First-principles data

r²SCAN+rVV10 predicts that PaLiO3 (Immm) has an average volume per atom of 11.8 Å^3/atom. r²SCAN gives NiAs-type VP (P63/mmc) a ΔHf of -0.92 eV/atom. Experiment gives it a formation enthalpy of -255.2 kJ/mol (298 K). r²SCAN predicts that Si: the Si(001) surface with 2 Cl and 2 H added, structure ba6a09 has an energy relative to the starting structure of 0.01 eV. r²SCAN+rVV10 predicts that the (101) surface of Ce2H(NH2)N2 (Pm) has an E_surf of 0.85 J m⁻².